Calculated properties

Within DFT-r2SCAN, Zr2Zn2In (Cmmm) is found to have a quadrupole coupling size (Zn) of 8.75 MHz, a highest NQR line (Zn) of 2.34 MHz, a field gradient Vzz (In) of 10.3 ×10²¹ V/m², a field gradient's asymmetry (In) of 0.72, a quadrupole coupling size (In) of 193 MHz and a highest NQR line (In) of 30.8 MHz.
ScMoO4F (C2/m) was studied in DFT-r2SCAN, where its nearest neighbours (Mo–O) equals 1.76 Å and its nearest neighbours (Sc–F) equals 2.03 Å.
La5Zr3N8 (R-3m) was studied in DFT-r2SCAN, where its shear modulus equals 100 GPa, its Young's modulus equals 252 GPa, its Poisson ratio equals 0.26, its density equals 7.21 g/cm³, its hydrostatic bulk modulus equals 171 GPa and its universal anisotropy index equals 0.03.
Within r²SCAN+rVV10, K2Th2SnTe6 (C2/m) is found to have a field gradient Vzz (K) of -0.64 ×10²¹ V/m², a field gradient's asymmetry (K) of 0.32, a quadrupole coupling size (K) of 0.939 MHz, a highest NQR line (K) of 0.477 MHz, a field gradient Vzz (Th) of 4.64 ×10²¹ V/m² and a field gradient's asymmetry (Th) of 0.13.
Within r²SCAN+U+rVV10, RaFe2Cl8 (P-1) is found to have a nearest neighbours (Fe–Cl) of 2.19 Å and a nearest neighbours (Ra–Cl) of 3.23 Å.
Within DFT-HSE06, Ag3TaS4 (Pmn2_1) is found to have a theoretical band gap of 2.42 eV.
Within DFT-r2SCAN, Ce2AsON (P3m1) is found to have a field gradient Vzz (As) of -1.45 ×10²¹ V/m², a field gradient's asymmetry (As) of 0.00, a quadrupole coupling size (As) of 10.9 MHz, a highest NQR line (As) of 5.45 MHz, a field gradient Vzz (O) of -0.90 ×10²¹ V/m² and a field gradient's asymmetry (O) of 0.00.
Within DFT-r2SCAN, RbUPuO6 (C2/m) is found to have a nearest neighbours (U–O) of 2.02 Å, a nearest neighbours (Pu–O) of 2.09 Å and a nearest neighbours (Rb–O) of 3.14 Å.